Relaxed structures from a DFT study of these cases:
- an inhibitor layer of hexanethiol (bound by HexSH → C6H13S* + ½ H2) on bare Mo(110)
- a full inhibitor layer of hexanethiol (bound by HexSH → C6H13S* + ½ H2) on bare Mo(110)

They can include metastable forms and reference structures, such as a clean host or a free molecule. Learned potentials proposed many of the starting structures, and made any amorphous part.

A slab (C48H104Mo88S8), relaxed in r2SCAN+rVV10 with the first 44 atoms held:
248
Lattice="12.9631 0 0 -6.1003 11.8623 0 0 0 30" pbc="T T F"
Mo 6.482 0 6
Mo 9.15 0.539 6
Mo 11.819 1.078 6
Mo 1.525 1.618 6
Mo 4.194 2.157 6
Mo 6.863 2.696 6
Mo 9.532 3.235 6
Mo -0.762 3.774 6
Mo 1.906 4.314 6
Mo 4.575 4.853 6
Mo 7.244 5.392 6
Mo -3.05 5.931 6
Mo -0.381 6.47 6
Mo 2.288 7.01 6
Mo 4.957 7.549 6
Mo 7.625 8.088 6
Mo -2.669 8.627 6
Mo 0 9.166 6
Mo 2.669 9.706 6
Mo 5.338 10.245 6
Mo -4.957 10.784 6
Mo -2.288 11.323 6
Mo 0 0 8.223
Mo 2.669 0.539 8.223
Mo 5.338 1.078 8.223
Mo 8.007 1.618 8.223
Mo 10.676 2.157 8.223
Mo 0.381 2.696 8.223
Mo 3.05 3.235 8.223
Mo 5.719 3.774 8.223
Mo 8.388 4.314 8.223
Mo -1.906 4.853 8.223
Mo 0.763 5.392 8.223
Mo 3.431 5.931 8.223
Mo 6.1 6.47 8.223
Mo 8.769 7.01 8.223
Mo -1.525 7.549 8.223
Mo 1.144 8.088 8.223
Mo 3.813 8.627 8.223
Mo 6.482 9.166 8.223
Mo -3.813 9.706 8.223
Mo -1.144 10.245 8.223
Mo 1.525 10.784 8.223
Mo 4.194 11.323 8.223
Mo 9.161 0.513 10.432
Mo 4.223 2.134 10.433
Mo -0.732 3.749 10.437
Mo 4.557 4.866 10.443
Mo 7.267 5.37 10.429
Mo -3.048 5.929 10.448
Mo -0.392 6.492 10.431
Mo 2.305 6.994 10.424
Mo 7.61 8.11 10.442
Mo -2.648 8.621 10.434
Mo -2.304 11.336 10.447
Mo 11.819 1.091 10.452
Mo 1.549 1.617 10.468
Mo 6.883 2.704 10.462
Mo 9.522 3.239 10.47
Mo 1.915 4.31 10.459
Mo 4.948 7.549 10.457
Mo -0.011 9.17 10.463
Mo 2.655 9.716 10.454
Mo 5.355 10.236 10.454
Mo -4.976 10.782 10.467
Mo 0.377 11.859 10.475
Mo -1.875 4.876 12.543
Mo 12.953 0.004 12.601
Mo 2.695 0.587 12.635
Mo 5.282 1.068 12.613
Mo 8.002 1.638 12.6
Mo 10.678 2.136 12.63
Mo 3.049 3.213 12.622
Mo 5.713 3.783 12.582
Mo 0.768 5.428 12.563
Mo 6.105 6.469 12.555
Mo 8.741 7.06 12.56
Mo 1.128 8.098 12.569
Mo 3.781 8.633 12.566
Mo -3.834 9.729 12.576
Mo -1.167 10.284 12.633
Mo 4.165 11.351 12.623
Mo 0.354 2.707 12.722
Mo -1.546 7.541 12.729
Mo 1.52 10.806 12.719
Mo 8.44 4.373 12.763
Mo 3.452 5.953 12.774
Mo 6.448 9.144 12.756
S 9.883 5.877 14.349
S 7.105 2.998 14.373
S 2.058 4.49 14.379
S 4.877 7.354 14.406
S -0.217 8.846 14.401
S -5.177 10.429 14.425
S -1.109 2.694 14.7
S 2.844 11.613 14.653
H 11.59 0.424 15.548
H 2.618 9.386 15.614
H 4.908 2.084 15.818
H -0.229 7.046 15.919
C 11.88 1.374 16.001
H 5.175 5.623 15.994
H 8.368 8.778 16.014
C 2.879 10.362 16.031
H 1.925 2.873 16.081
H 10.2 4.346 16.095
C 9.97 5.414 16.134
C 5.062 6.701 16.15
C -0.213 8.123 16.108
H 7.431 1.513 16.169
C 6.983 2.508 16.159
C 2.034 3.957 16.16
C -4.919 9.812 16.165
H -0.051 1.294 16.36
H 7.845 5.297 16.373
H 3.916 10.326 16.381
H 3.031 4.174 16.549
H -0.024 4.455 16.504
H -2.126 5.934 16.546
H 6.012 7.099 16.515
H -2.305 8.305 16.544
H 0.761 8.379 16.53
C 5.542 2.479 16.623
H 2.965 6.748 16.601
H 5.98 9.417 16.588
H -4.073 10.388 16.55
H 9.915 1.857 16.683
H 7.608 3.187 16.741
H 0.906 10.809 16.722
H 5.19 3.501 16.811
C 8.711 5.684 16.923
C 0.937 4.554 17.021
H 8.55 6.763 17.031
C -1.346 8.556 17.012
C 10.928 1.809 17.103
C 3.912 7.028 17.079
H -1.338 9.646 17.136
C 6.836 9.903 17.072
C 1.929 10.826 17.12
H 1.114 5.623 17.177
H 3.869 8.109 17.242
H 6.562 10.951 17.209
H 8.246 0.013 17.35
H 11.186 2.83 17.408
H 3.266 1.364 17.469
H 5.704 0.601 17.633
C 5.361 1.614 17.866
H 9.087 3.965 18.149
H 4.541 11.763 18.068
H 0.712 2.756 18.176
H -1.174 6.775 18.2
H 1.802 8.975 18.229
C 10.932 0.922 18.34
C 3.914 1.555 18.334
C 8.822 5.019 18.292
H 4.056 5.225 18.26
H 7.308 8.19 18.291
C 0.898 3.821 18.362
C 4.065 6.312 18.422
C -1.209 7.859 18.364
C 7.111 9.26 18.431
C 1.998 10.035 18.42
H 6.717 4.677 18.599
H 11.955 0.853 18.735
H 6.002 1.975 18.682
H 3.614 2.535 18.725
H 1.891 3.871 18.824
H 9.663 5.462 18.84
H 5.053 6.54 18.839
H -0.239 8.118 18.803
H -4.931 9.683 18.85
H 3.019 10.083 18.818
H -1.13 4.311 18.925
H -3.282 7.884 18.945
H 1.535 0.307 19.005
H 2.003 6.518 19.03
H 5.048 9.047 19.015
H -2.163 11.374 18.966
H 8.975 1.464 19.052
C 7.57 5.097 19.15
H -0.004 10.466 19.069
H 7.319 6.147 19.344
C 3.66 0.485 19.386
C 10.006 1.44 19.433
C -0.125 4.334 19.367
C -2.31 8.161 19.37
C 5.982 9.439 19.437
C 3.003 6.679 19.452
C 1.015 10.55 19.464
H 0.079 5.385 19.6
H -2.36 9.241 19.562
H 5.816 10.507 19.608
H 1.182 11.623 19.625
H 10.264 2.481 19.663
H 3.068 7.75 19.67
C 2.212 0.444 19.854
H 4.326 0.643 20.243
H 7.982 3.307 20.245
H 1.932 1.377 20.348
H -0.315 2.465 20.403
C 7.74 4.351 20.467
H 3.063 4.823 20.536
H -2.023 6.342 20.46
H 3.723 11.433 20.47
H 6.405 7.686 20.605
H 0.969 8.744 20.621
H -4.065 11.487 20.555
C 10.054 0.614 20.711
C -0.112 3.513 20.653
C -2.097 7.412 20.679
H 5.632 4.034 20.849
C 3.143 5.895 20.752
C 6.259 8.759 20.772
C 1.092 9.818 20.796
H 8.61 4.757 20.997
H 11.083 0.612 21.095
H 0.901 3.53 21.074
H 4.152 6.045 21.148
H -1.127 7.697 21.103
H 7.207 9.133 21.173
H 2.096 9.939 21.222
H 10.843 4.012 21.305
H 8.797 7.323 21.308
H 8.072 1.115 21.433
C 6.518 4.41 21.367
H 1.101 6.203 21.423
H 4.193 8.611 21.413
H -0.962 10.171 21.393
C -1.103 3.988 21.706
H 6.308 5.437 21.677
C -3.197 7.642 21.702
C 9.104 1.107 21.794
C 2.12 6.286 21.809
C 5.153 8.966 21.797
C 0.047 10.295 21.796
H -3.279 8.7 21.964
H 5.036 10.023 22.044
H 0.179 11.354 22.027
H 9.352 2.126 22.102
H -0.863 4.996 22.05
H 2.263 7.321 22.131
H 6.655 3.814 22.272
H -1.105 3.33 22.577
H -3.012 7.084 22.622
H 9.14 0.47 22.68
H 2.194 5.649 22.693
H 5.358 8.426 22.724
H 0.102 9.739 22.734
